| crystal | space group | theory | result | lab value |
|---|---|---|---|---|
| α-ruthenium tetraphosphide | - | r2SCAN meta-GGA | calculated density 4.82 g/cc; energy relative to competing phases 17 meV per atom; cohesive energy per atom 4.48 eV per atom | density 4.86 g/cm³ (r (CdP4 type), 298 K, X-ray density) |
| V4O4(OH) | Cm | r²SCAN+U | formation energy per atom -2.1 eV per atom | - |